DFT results

We ran RPBE at r²SCAN's lattice on a nearest-neighbor H_i–La_Zr pair in hafnium zirconate (space group Pc) (polar orthorhombic phase, Hf and Zr in alternate (001) planes, charge -2, C1 symmetry, local vibrational mode: the 3rd highest of 3) and found that its harmonic frequency calculated in the 96-atom host supercell with one k-point is 1112 cm-1.
We ran rev-vdW-DF2 on the band of the bend of CH bonded to two C (the 6th highest in wavenumber of 9 such; one mode per cell) at the reacting site after the step O-H* + SiPh(OMe)3 → O-SiPh(OMe)2* + MeOH on OH-terminated α-Al2O3(0001) with 15.3 bridging OH nm⁻² (simulation cell of 1.4 nm²) (remark: such values missed their lab check in r2SCAN+rVV10; the product may have lower forms) and found that its harmonic frequency ω is 903 cm-1.
We ran RPBE at r²SCAN's lattice on Cu on Zn's site next to Si on Zn's site in wurtzite ZnO (space group P63mc) (charge +2, C1 symmetry, local vibrational mode: the 3rd highest of 4, mainly a stretch of O-Si) (remark: its lab check passed, but had no case like this) and found that its harmonic frequency ω is 804 cm-1.
When a loss peak (mostly the O-H stretch of hydrogen-bonded OH bonded to Si) in the infrared difference spectrum (after less before, reacting groups only, field normal to the surface, 20 cm-1 line width) of the step O-HfCl3* + glycol → O-HfCl2(OCH2CH2OH)* + HCl (earlier: HfCl4 binds at O-H and loses Cl as HCl) on α-cristobalite SiO2(101) with a single-silanol density of 4.9 nm⁻² (simulation cell of 1.6 nm²) is calculated with r²SCAN+rVV10 (remark: such values missed their lab check in r2SCAN+rVV10; the product may have lower forms), the harmonic frequency ω is 3634 cm-1.
When a nearest-neighbor v_N–P_N pair in gallium mononitride (charge +1, C1 symmetry, local vibrational mode: the 2nd highest of 3, in a phonon gap) is calculated with HSE06 at r²SCAN's lattice (remark: its lab check passed, but had no case like this), the harmonic frequency ω is 476 cm-1.
We ran r²SCAN+rVV10 on the band of the rock of CH3 bonded to three Ru (the lower in wavenumber of 2 such; one mode per cell) at the reacting site after the step AlMe2(OiPr) → AlMe(OiPr)* + Me* on bare Ru(0001) surface (simulation cell of 1.0 nm²) (remark: such values missed their lab check in r2SCAN+rVV10; the product may have lower forms) and found that its harmonic frequency ω is 449 cm-1 and its harmonic wavenumber after deuteration (H → D) is 333 cm-1.
We ran HSE06 on a nearest-neighbor H_i–B_N pair in h-boron nitride (space group P6_3/mmc) (at the measured lattice, charge 0, Cs symmetry, local vibrational mode: the only one, mainly a stretch of B-H) and found that its harmonic frequency ω is 2348 cm-1.
When a P_Ge center in hexagonal germanium oxide (charge +1, C2 symmetry, local vibrational mode: the highest of 9) is calculated with PBEsol at r²SCAN's lattice (remark: its lab check passed, but had no case like this), the harmonic frequency ω is 1058 cm-1.
We ran PBEsol at r²SCAN's lattice on a nearest-neighbor Si_Hf–C_O pair in hafnium dioxide (space group Pca2_1) (charge +2, at a 4-fold site of O, C1 symmetry, local vibrational mode: the 3rd highest of 3, shared by the defect's C and Si) (remark: its lab check passed, but had no case like this; the structure may be metastable in r2SCAN) and found that its harmonic frequency calculated in the 96-atom host supercell with one k-point is 831 cm-1.
When B on Mg's site next to Na on Mg's site in MgO (space group Fm-3m) (charge -1, Cs symmetry, local vibrational mode: the 3rd highest of 3) is calculated with PBEsol at r²SCAN's lattice (remark: its lab check passed, but had no case like this; may lie within the host's longitudinal optical band), the harmonic frequency ω is 762 cm-1.
We ran PBEsol on a C_S center in 2H-molybdenum(IV) sulfide (2H polytype, at the measured lattice, charge -1, C3v symmetry, local vibrational mode: the 2nd highest of 2, mainly a stretch of Mo-C, degenerate) and found that its harmonic frequency ω is 582 cm-1.
We ran rev-vdW-DF2 on the band of the Al-O stretch of O bonded to Al and Mo (mixed with the antisymmetric Al-O stretch of O bonded to three Al; one mode per cell) at the reacting site after the step MoO2Cl2 → MoOCl2* + O* on bare Al(111) surface (simulation cell of 1.1 nm²) (remark: such values missed their lab check in r2SCAN+rVV10; the product may have lower forms) and found that its harmonic frequency ω is 614 cm-1.
When the band of the rock of GeH3 bonded to Ge (2 modes per cell) at the reacting site after the step Ge2H6(g) → Ge2H5* + H* (at the two atoms of one dimer (bare Si and bare Si)) on (2×1) Si(001) with H termination everywhere else (simulation cell of 2.4 nm²) is calculated with r²SCAN+rVV10 (remark: the product may have lower forms), the intensity-weighted mean harmonic frequency is 462 cm-1 and the harmonic wavenumber after deuteration (H → D) is 330 cm-1.
When the band of the symmetric La-O stretch of OH bonded to Hf and two La (one mode per cell) at the reacting site after the step O-H* + O-HfCl3* → (O)2HfCl2* + HCl (earlier: HfCl4 binds at O-H and loses Cl as HCl) on hydroxyl-terminated hexagonal La2O3(0001) with a surface OH density of 10.0 nm⁻² (simulation cell of 1.2 nm²) is calculated with PBEsol (remark: such values missed their lab check in r2SCAN+rVV10; one of several forms of this termination; the product may have lower forms; less sure, as it couples to atoms that were held), the harmonic frequency ω is 309 cm-1.
We ran HSE06 on a nearest-neighbor S_Ge–S_Ge pair in germanium (at the measured lattice, charge +2, D3d symmetry, local vibrational mode: the highest of 2, shared by the defect's S and S, 2-fold degenerate) and found that its harmonic frequency calculated in the 64-atom host supercell with one k-point is 316 cm-1.
We ran r²SCAN+rVV10 on the band of the scissor of NH2 bonded to Si (the lower in wavenumber of 2 such; one mode per cell) at the reacting site after the step N-H* + N-Hf(NH2)3* → (N)2Hf(NH2)2* + NH3 (earlier: HfCl4 binds at N-H and loses Cl as HCl, then NH3 replaces the grafted group's Cl with NH2, releasing HCl (three times)) on NH2/NH-terminated β-Si3N4(0001) (6.0 NH2 nm⁻², 6.0 NH nm⁻²) (simulation cell of 1.5 nm²) (remark: such values missed their lab check in r2SCAN+rVV10; the product may have lower forms) and found that its harmonic frequency ω is 1529 cm-1 and its harmonic wavenumber after deuteration (H → D) is 1151 cm-1.
We ran r²SCAN+rVV10 on the band of the Si-C stretch of CH3 bonded to Si (mixed with the wag of SiH2 bonded to C and Si; one mode per cell) at the reacting site after the step SiH3CH3(g) → SiH2CH3* + H* (at the two atoms of one dimer (bare Si and bare Si)) on clean Si0.25Ge0.75(001)(2×1) (simulation cell of 2.5 nm²) (remark: the product may have lower forms) and found that its harmonic frequency ω is 708 cm-1 and its harmonic wavenumber after deuteration (H → D) is 630 cm-1.
We ran r2SCAN on a vacancy of Al next to interstitial H in wurtzite AlN (space group P63mc) (charge -1, C1 but nearly Cs symmetry, local vibrational mode: the 2nd highest of 3, a bend or wag of H across its bond to N) and found that its harmonic frequency ω is 1021 cm-1 and its harmonic wavenumber after ¹⁴N → ¹⁵N isotope substitution at an N site 1.03 Å from the defect H atom is 1018 cm-1.
We ran RPBE at r²SCAN's lattice on a nearest-neighbor P_Si–B_Ge pair in zincblende SiGe (space group F-43m) (an ordered alloy, charge 0, C3v symmetry, local vibrational mode: the 3rd highest of 5, 2-fold degenerate, in a phonon gap) (remark: its lab check passed, but had no case like this) and found that its harmonic frequency calculated in the 64-atom host supercell with one k-point is 324 cm-1.
When a nearest-neighbor Ta_W–O_Se pair in 2H-tungsten(IV) selenide (2H polytype, at the measured lattice, charge -1, Cs symmetry, local vibrational mode: the 2nd highest of 4) is calculated with HSE06, the harmonic frequency ω is 495 cm-1.
When the band of the O-H stretch of hydrogen-bonded OH bonded to two Zn (one mode per cell) at the reacting site after the step O-H* + WF6 → O-WF5* + HF on InGaZnO4 (amorphous, surface OH: 6.9 nm⁻²) (simulation cell of 1.2 nm²) is calculated with r²SCAN+rVV10 (remark: such values missed their lab check in r2SCAN+rVV10; one small patch, and a learned potential made the glass; the product may have lower forms), the harmonic frequency ω is 3700 cm-1 and the harmonic wavenumber after deuteration (H → D) is 2695 cm-1.
We ran HSE06 at r²SCAN's lattice on Zn on Ga's site next to interstitial H in CuAu-I ordered InGaAs2 (space group P-4m2) (In and Ga in alternate (001) planes (the real alloy is mostly random), charge 0, Cs symmetry, local vibrational mode: the highest of 3, mainly a stretch of As-H) and found that its harmonic frequency calculated in the 64-atom host supercell with one k-point is 2162 cm-1.
We ran rev-vdW-DF2 on the band of the umbrella of CH3 bonded to C (one mode per cell) at the reacting site after the step EtSH → SEt* + H* (EtSH dissociates at a bond to H) on bare W(110) surface (simulation cell of 1.1 nm²) (remark: such values missed their lab check in r2SCAN+rVV10; the product may have lower forms) and found that its harmonic frequency ω is 1355 cm-1.
When the band of the rock of CH3 bonded to C (mixed with the wag of CH2 bonded to C and Ir; the 2nd highest in wavenumber of 3 such; 2 modes per cell) at the reacting site after the step ZnEt* → Zn* + Et* (earlier: ZnEt2 dissociates at its bond to Et) on bare Ir(111) surface (simulation cell of 1.0 nm²) is calculated with r²SCAN+rVV10 (remark: such values missed their lab check in r2SCAN+rVV10; noisy force constants; the product may have lower forms), the intensity-weighted mean harmonic frequency is 949 cm-1 and the harmonic wavenumber after deuteration (H → D) is 705 cm-1.